First-principles data

Calculations on a neutral Mo vacancy (site 2 of 2) in Mo2VSnS8 (P3m1) (36-atom cell) with hybrid DFT (HSE06) yield a D(E) averaged from about 0.4 eV below to about 0.4 eV above EF of 0.092 states/eV per atom, a spin polarization around the Fermi energy of 16.42 %, a total spin moment ms of the cell of 3.068 μ_B and a maximum local spin moment of 1.157 μ_B.

Calculations on neutral Nb on the Sn site (NbSn) in SnNbK2O6 (Fm-3m) (40-atom cell) with HSEsol yield a D(E) averaged from about 0.4 eV below to about 0.4 eV above EF of 0.349 states/eV per atom.

With DFT (PBEsol), we obtain for Si2CGe (Cm) a D(E) averaged from about 0.4 eV below to about 0.4 eV above EF of 0.153 states/eV per atom.

Calculations on LaMg2Si2 (P4/mmm) with r2SCAN+SOC yield a D(E) averaged from about 0.4 eV below to about 0.4 eV above EF of 0.316 states/eV per atom.

With hybrid DFT (HSE06), we obtain for a Hf substitutional on Ta (HfTa) (site 1 of 4) in Ta4Ti3SiC4 (P3m1) (1 in 16) a D(E) averaged from about 0.4 eV below to about 0.4 eV above EF of 0.326 states/eV per atom.

Calculations on a neutral Co vacancy (VCo) in Co4IrNb (F-43m) (24-atom cell) with vdW-DF-cx yield a D(E) averaged from about 0.4 eV below to about 0.4 eV above EF of 1.338 states/eV per atom, a spin polarization around the Fermi energy of -48.35 %, a total spin moment ms of the cell of 21.1 μ_B and a maximum local spin moment of 1.404 μ_B.

Calculations on NiZr3Si3 (C2/m) with rMS-RPBEl yield a D(E) averaged from about 0.4 eV below to about 0.4 eV above EF of 0.478 states/eV per atom.

Calculations on CsCuF3 (I4/mcm) with TASK yield a D(E) averaged from about 0.4 eV below to about 0.4 eV above EF of 0.228 states/eV per atom.

With DFT (r2SCAN), we obtain for neutral Nb on the Al site (NbAl) (next to 8 Al, 3 Nb and 1 W) in Al12WNb2Ti (Cmm2) (48-atom cell) a D(E) averaged from about 0.4 eV below to about 0.4 eV above EF of 0.260 states/eV per atom.

Calculations on Fe3V2Si (P63/mmc) with DFT (PBEsol) yield a D(E) averaged from about 0.4 eV below to about 0.4 eV above EF of 1.157 states/eV per atom, a spin polarization around the Fermi energy of 1.04 %, a G_VRH of 122.9 GPa, a Young's modulus (Voigt–Reuss–Hill average) of 313.0 GPa, an elastic stiffness coefficient c11 of 432.9 GPa and an elastic stiffness coefficient c12 of 139.2 GPa.

With DFT (PBEsol), we obtain for theta-TaN a D(E) averaged from about 0.4 eV below to about 0.4 eV above EF of 0.063 states/eV per atom.

With BLYP, we obtain for neutral Hf on the Sb site (HfSb) in TiHfSb (P4/nmm) (24-atom cell) a D(E) averaged from about 0.4 eV below to about 0.4 eV above EF of 0.825 states/eV per atom.

Calculations on Si6C (R3m) with HISS yield a D(E) averaged from about 0.4 eV below to about 0.4 eV above EF of 0.014 states/eV per atom.

Calculations on a Ga substitutional on Si (GaSi) in A15 Nb3Si (Pm-3n) (1 in 8) with hybrid DFT (HSE06) yield a D(E) averaged from about 0.4 eV below to about 0.4 eV above EF of 0.863 states/eV per atom.

Calculations on a neutral Cu vacancy (VCu) (site 1 of 3) in In2Cu9Mg (C2/m) (36-atom cell) with DFT (r2SCAN) yield a D(E) averaged from about 0.4 eV below to about 0.4 eV above EF of 0.362 states/eV per atom.

Calculations on a Si substitutional on Ge (SiGe) in Al3PdCa3Ge2 (P31m) (1 in 6) with SG4 yield a D(E) averaged from about 0.4 eV below to about 0.4 eV above EF of 0.377 states/eV per atom.

With DFT (PBEsol), we obtain for a Pt substitutional on Rh (PtRh) in BiRhMg2O6 (R3) (1 in 4) a D(E) averaged from about 0.4 eV below to about 0.4 eV above EF of 0.270 states/eV per atom.

With DFT (PBEsol), we obtain for a neutral Al vacancy (VAl) in AlPt2ScCa (I-4m2) (45-atom cell) a D(E) averaged from about 0.4 eV below to about 0.4 eV above EF of 0.560 states/eV per atom.

With DFT (PBEsol), we obtain for an O substitutional on C (OC) in Mo2Ta2CN (P-3m1) (1 in 4) a D(E) averaged from about 0.4 eV below to about 0.4 eV above EF of 0.597 states/eV per atom.

Calculations on an As substitutional on Se (AsSe) (site 1 of 5) in Mo2Nb2S3Se5 (Cm) (1 in 15) with DFT (LDA) yield a D(E) averaged from about 0.4 eV below to about 0.4 eV above EF of 0.488 states/eV per atom.

With DFT (r2SCAN), we obtain for a Zr substitutional on La (ZrLa) (site 1 of 2) in IrLa2Ca (R3m) (1 in 14) a D(E) averaged from about 0.4 eV below to about 0.4 eV above EF of 0.987 states/eV per atom.

With OFR2, we obtain for In5Te2Se2S (R3m) a D(E) averaged from about 0.4 eV below to about 0.4 eV above EF of 0.394 states/eV per atom.

With GAM, we obtain for Sb substituting for Bi in PtAgBi2 (P-3m1) (1 in 18) a D(E) averaged from about 0.4 eV below to about 0.4 eV above EF of 0.359 states/eV per atom.

Calculations on Al5Ni2Ti (P2/m) with hybrid DFT (HSE06) yield a D(E) averaged from about 0.4 eV below to about 0.4 eV above EF of 0.412 states/eV per atom.